Calculated properties

compound  space group  method  remark  HSE06 spin Hall conductivity with spin polarization parallel to the spin current [ħ/e S/cm]
Ta2Hf2C2AsP  Pm  HSE06, intrinsic part, bands filled at 300 K  two meshes differ by 77  112